Computed values

1. (2×1) reconstruction of clean Si(001), band of the Si-H stretch of SiH2 bonded to Cl and Si (2 modes per cell) at the reacting site after the step SiH3Cl(g) → SiH2Cl* + H* (at the two atoms of one dimer (bare Si and bare Si)), cell covering 2.4 square nanometres: PBEsol (remark: not checked against measurements; the product may have lower forms) IR band intensity per simulation cell (electric field along the surface normal) 21 km/mol
2. a-SiO2 (4.1 OH/nm²), band of the bend of OH bonded to Si (mixed with the Si-O stretch of OH bonded to Si; motion of the slab's own bonds; the 2nd highest in wavenumber of 4 such; one mode per cell) at the reacting site before the step O-H* + SiMe3(NMe2) → O-SiMe2(NMe2)* + CH4, cell covering 1.5 square nanometres: PBEsol (remark: not checked against measurements; one small patch, and a learned potential made the glass; rough, from few k-points) per-cell infrared absorption intensity summed over x and y in the surface plane 41 km/mol